Simulation summary

With HSE06 ΔSCF, we obtain for an As atom (bonded to 1 H at 1.52 Å, 2 Ga at 2.48 to 2.56 Å and 1 In at 2.67 Å; 1.1 Å into the In0.5Ga0.5As from the interface) in a stack of Al2O3 layer on the (110) surface of In0.5Ga0.5As (remark: atoms' shifts narrowly missed their lab check; one small model of the interface; the alloy is an ordered stand-in) an As 3d core-level shift with respect to the mean binding energy in the In0.5Ga0.5As interior of 0.60 eV. With HSE06 ΔSCF on r²SCAN geometries, we obtain for an arsenic–gallium divacancy (V(As)–V(Ga)) in CuAu-type InGaAs2 (In and Ga in alternate (001) planes (the real alloy is mostly random), charge -2, atom: As with 1 Ga at 2.42 Å and 2 In at 2.59 Å, 2.3 Å from the defect) (remark: such values missed their lab check; one k-point can split like atoms by about 0.3 eV) an As 3d binding energy shift with respect to the pristine bulk of -1.11 eV. With HSE06 ΔSCF, we obtain for an As atom (bonded to 1 Al at 2.45 Å and 3 Ga at 2.46 Å; 2.1 Å into the Al0.25Ga0.75As from the interface) in a stack of pseudomorphic Al0.25Ga0.75As on GaAs(001) (remark: atoms' shifts narrowly missed their lab check; one small model of the interface; the alloy is an ordered stand-in; includes this model's interface dipole) an As 3d core-level shift with respect to the mean binding energy in the GaAs interior of -0.03 eV. With r²SCAN ΔSCF, we obtain for Sn on As's site in zinc-blende GaAs in F-43m (charge -1, atom: As with 4 Ga at 2.43 to 2.46 Å, 4.1 Å from the defect) (remark: such values missed their lab check; one k-point can split like atoms by about 0.3 eV) an As 3d binding energy shift with respect to the pristine bulk of -0.28 eV, an initial-state As 3d binding-energy shift with respect to the pristine crystal of -0.27 eV and a ΔEB(As 3d) due to final-state effects (vs. the pristine host) of -0.01 eV. With HSE06 ΔSCF on r²SCAN geometries, we obtain for an As–As defect pair (As(Ge)–As(Ge)) in Ge (germanium) (at the measured lattice, charge 0, atom: As with 3 Ge at 2.47 Å, part of the defect) (remark: such values missed their lab check; one k-point can split like atoms by about 0.3 eV) an As 3d XPS chemical shift vs. As on the Ge site (q = +1) of -0.98 eV. With r²SCAN ΔSCF, we obtain for an As–B defect pair (As(C)–B(C)) in cubic diamond (carbon) (charge 0, atom: As with 3 C at 1.77 Å and 1 B at 1.78 Å, part of the defect) (remark: such values missed their lab check) an As 3d XPS chemical shift vs. As on the C site (q = +1) of -1.85 eV, an initial-state component of the As 3d XPS chemical shift, referenced to arsenic substituting for carbon in the +1 charge state of -1.88 eV and a final-state component of the As 3d CLS (vs. As_C with q = +1) of 0.03 eV. Calculations on As on N's site next to P on N's site in wurtzite GaN in P63mc (charge 0, atom: As with 4 Ga at 2.24 to 2.27 Å, part of the defect) with HSE06 ΔSCF on r²SCAN geometries (remark: such values missed their lab check) yield an As 3d XPS chemical shift vs. As on the Ga site (q = +2) of -5.17 eV. With r²SCAN ΔSCF on HSE06 geometries, we obtain for an As atom (bonded to 2 Al at 2.48 Å and 2 In at 2.62 Å; 2.2 Å into the In0.5Al0.5As from the interface) in a stack of fully strained In0.5Al0.5As epilayer on In0.5Ga0.5As(001) (remark: atoms' shifts narrowly missed their lab check; one small model of the interface; the alloy is an ordered stand-in; includes this model's interface dipole) an As 3d core-level shift with respect to the mean binding energy in the In0.5Ga0.5As interior of -0.05 eV. Calculations on an As–Zr defect pair (As(Si)–Zr(Si)) in α-quartz silicon dioxide in P3221 (charge +1, atom: As with 4 O at 1.66 to 1.69 Å, part of the defect) with PBEsol ΔSCF on r²SCAN geometries (remark: such values missed their lab check) yield an As 3d XPS chemical shift vs. As on the Si site (q = +1) of -0.35 eV. With r²SCAN ΔSCF, we obtain for an As–vacancy defect pair (As(Si)–V(C)) in 4H-silicon carbide (4H polytype, charge -1, on the C site with 4 Si at 1.89 Å and the Si site with 4 C at 1.89 to 1.90 Å, atom: As with 3 C at 1.99 to 2.00 Å, part of the defect) (remark: such values missed their lab check) an As 3d XPS chemical shift vs. As on the Si site (q = +1) of -2.20 eV, an initial-state component of the As 3d XPS chemical shift, referenced to arsenic substituting for silicon in the +1 charge state of -2.11 eV and a final-state component of the As 3d CLS (vs. As_Si with q = +1) of -0.09 eV. With r²SCAN ΔSCF on HSE06 geometries, we obtain for an As atom (bonded to 2 Ga at 2.49 to 2.54 Å and 1 As at 2.53 Å; 0.8 Å into the GaAs from the interface) in a stack of Al2O3 on As-terminated GaAs(001) (remark: atoms' shifts narrowly missed their lab check; one small model of the interface) an As 3d core-level shift with respect to the mean binding energy in the GaAs interior of 0.19 eV. Calculations on an As substitutional on Al (As(Al)) in AlN (aluminum nitride) (charge 0, atom: As with 3 N at 1.93 to 1.94 Å, part of the defect) with r²SCAN ΔSCF (remark: such values missed their lab check) yield an As 3d XPS chemical shift vs. As on the Al site (q = +2) of -2.63 eV, an initial-state component of the As 3d XPS chemical shift, referenced to arsenic substituting for aluminum in the +2 charge state of -2.83 eV and a final-state component of the As 3d CLS (vs. As_Al with q = +2) of 0.20 eV. Calculations on an As vacancy (V(As)) in AlAs (aluminum arsenide) (charge +3, atom: As with 4 Al at 2.39 to 2.51 Å, 4.1 Å from the defect) with PBEsol ΔSCF on r²SCAN geometries (remark: such values missed their lab check) yield an As 3d binding energy shift with respect to the pristine bulk of 0.95 eV. Calculations on an As–B defect pair (As(Si)–B(Si)) in Si (silicon) (charge 0, atom: As with 1 B at 2.19 Å and 3 Si at 2.44 Å, part of the defect) with r²SCAN ΔSCF (remark: such values missed their lab check; one k-point can split like atoms by about 0.3 eV) yield an As 3d XPS chemical shift vs. As on the Si site (q = +1) of -0.38 eV, an initial-state component of the As 3d XPS chemical shift, referenced to arsenic substituting for silicon in the +1 charge state of -0.37 eV and a final-state component of the As 3d CLS (vs. As_Si with q = +1) of -0.01 eV. With r²SCAN ΔSCF, we obtain for an As substitutional on O (As(O)) in m-hafnium dioxide (charge -1, on the O site with 3 Hf at 2.04 to 2.14 Å, atom: As with 5 Hf at 2.43 to 3.07 Å and 8 O at 2.73 to 3.07 Å, part of the defect) (remark: such values missed their lab check) an As 3d XPS chemical shift vs. As on the Hf site (q = +1) of -6.65 eV, an initial-state component of the As 3d XPS chemical shift, referenced to arsenic substituting for hafnium in the +1 charge state of -6.51 eV and a final-state component of the As 3d CLS (vs. As_Hf with q = +1) of -0.14 eV. Calculations on an As atom (bonded to 4 Ga at 2.38 to 2.44 Å; 2.2 Å into the GaAs from the interface) in a stack of HfO2 on gallium-terminated (001) GaAs with PBEsol ΔSCF on HSE06 geometries (remark: atoms' shifts narrowly missed their lab check; one small model of the interface) yield an As 3d core-level shift with respect to the mean binding energy in the GaAs interior of -0.22 eV, an initial-state contribution to the As 3d core-level shift relative to the mean line inside the GaAs of -0.33 eV and an As 3d binding-energy shift due to final-state effects (reference: average line inside the GaAs) of 0.11 eV. Calculations on As on Ga's site in beta-Ga2O3 in C2/m (charge 0, on the Ga site with 6 O at 1.94 to 2.07 Å, atom: As with 6 O at 1.91 to 2.38 Å, part of the defect) with PBEsol ΔSCF on r²SCAN geometries (remark: such values missed their lab check) yield an As 3d XPS chemical shift vs. As on the Ga site (q = +2) of -2.42 eV. With HSE06 ΔSCF on r²SCAN geometries, we obtain for an As–H defect pair (As(Ge)–H(i)) in rutile germanium oxide in P42/mnm (charge 0, atom: As with 6 O at 1.86 to 2.31 Å, part of the defect) (remark: such values missed their lab check) an As 3d XPS chemical shift vs. As on the Ge site (q = +1) of -2.32 eV. With HSE06 ΔSCF on r²SCAN geometries, we obtain for a C substitutional on As (C(As)) in cubic boron arsenide (charge -1, atom: As with 4 B at 2.06 to 2.14 Å, 3.3 Å from the defect) (remark: such values missed their lab check) an As 3d binding energy shift with respect to the pristine bulk of -0.50 eV. With PBEsol ΔSCF on HSE06 geometries, we obtain for an As atom (bonded to 1 Ga at 2.48 Å and 3 In at 2.62 to 2.63 Å; 0.8 Å into the In0.5Ga0.5As from the interface) in a stack of fully strained In0.5Ga0.5As epilayer on InP(001) (remark: atoms' shifts narrowly missed their lab check; one small model of the interface; the alloy is an ordered stand-in) an As 3d core-level shift with respect to the mean binding energy in the In0.5Ga0.5As interior of -0.04 eV, an initial-state contribution to the As 3d core-level shift relative to the mean line inside the In0.5Ga0.5As of -0.05 eV and an As 3d binding-energy shift due to final-state effects (reference: average line inside the In0.5Ga0.5As) of 0.01 eV.